Simulation summary

According to r2SCAN+rVV10, the reaction Mg-O + H2O → Mg-OH + H-O of one molecule with one Mg-O bond in MgSiO3 in non-crystalline form (at one 1.91 Å bond picked for a low transition state, with the attacked Mg bonded to 5 O, and the leaving O to 1 Si and 2 Mg at angles of 88° and 170° to the bond, with the molecule beside it, before it reacts) (remark: a learned potential made the glass; other bonds change too) has a Bader charge on the attacked Mg atom of 1.72 e, an atoms-in-molecules (AIM) net charge of the leaving oxygen of -1.63 e, a Bader charge of the oxygen from the molecule of -1.36 e and an AIM charge on the hydrogen atom being transferred of 0.66 e.